Compound & Symmetry & Method & Remark & E$_{mix}$ (ref. YNbO$_{4}$ and AlNbO$_{4}$, both C2/c) [meV atom⁻¹] \\
\hline
Nb$_{2}$AlYO$_{8}$ & C2, no. 5 & SevenNet-0 (machine-learned potential) & doubtful: the cell and its end members may not have kept one structure & 69.91 \\